Simulation summary

RhCuAl2 [P6_3mc] by HSE06 => volume per atom 14.4 A^3/atom
cubic Na3Sb, uniaxial strain ∥ [001]: +1%, transverse dimensions constant by TPSS => theoretical bandgap energy 0.61 eV; vs observed: Na3Sb (hexagonal, P63/mmc): band gap = 1.1 eV (n-type photocathode)
ordered ZrTiSi0.25Ge0.75 [I4mm] by MS1 (remark: doubtful: it includes the strain energy of another functional's geometry) => formation energy referenced to the P4/nmm phases of ZrTiSi and ZrTiGe 0.241 meV atom⁻¹
TaNb7 [P4/mmm] by GFN1-xTB (tight binding) => stiffness matrix element C44 48.64 GPa, ν_H 0.333, isotropic aggregate V_P 4.275 km/s, v_t (polycrystal) 2.141 km/s, Debye temperature Θ_D from the average sound velocity 269.0 K
Sc2Ru3Pt [R-3m] by PBEsol+DMFT => largest long-lived d-shell local moment in the paramagnetic state 0.154 μB, max. instantaneous d moment 1.542 μB, quasiparticle mass renormalisation 1.187
Cd2Mg3ZnS6 [P1] by HISS (remark: doubtful: it includes the strain energy of another functional's geometry) => formation energy referenced to the Cc phases of CdZn2S3 and CdMg2S3 3.054 meV atom⁻¹
NiCuPb2 [P-3m1], on the lattice of NiCuSb2 by r2SCAN => D(E) averaged from about 0.2 eV below to about 0.2 eV above E_F 0.431 states/eV per atom, average electron speed at the Fermi level 8.496 10⁵ m/s
BaSr5SO3Te2 [Cm] by mBJ => theoretical minimum direct band gap 2.275 eV
ordered Hf0.5Ti0.5Ag2Al [P-6m2] by PBEsol (remark: without LO-TO splitting) => highest optical phonon frequency at Γ 300 cm^-1
ordered Mg0.75Cd0.25S0.25Se0.25Te0.5 [Cm], at p = 1 GPa by PET-MAD-S 1.6 (machine-learned potential) => volume per atom 28.6 A^3/atom
ScNbV2P2 [I4mm] by r2SCAN => heat of formation -1.09 eV atom⁻¹
CsK2TlCl4 [P2/m], +2.4% (001) biaxial strain by LDA => volume per atom 31.4 A^3/atom
Rh5Au4 [I4/mmm] by r2SCAN => D(E) averaged from about 0.4 eV below to about 0.4 eV above E_F 1.420 states/eV per atom, largest normal-mode wavenumber at the simulation cell's Brillouin-zone center 200.1 cm^-1
Ba4Hf3PbO12 [P4/mmm] by r2SCAN => total (electronic + ionic) dielectric constant 38.6
Hf3In [Pm-3n], at 6 GPa by SG4 => D(E) averaged from about 0.2 eV below to about 0.2 eV above E_F 0.808 states/eV per atom
Ga3NPSb [P3m1] by r2SCAN+D3(BJ) => D(E) averaged from about 0.2 eV below to about 0.2 eV above E_F 0.145 states/eV per atom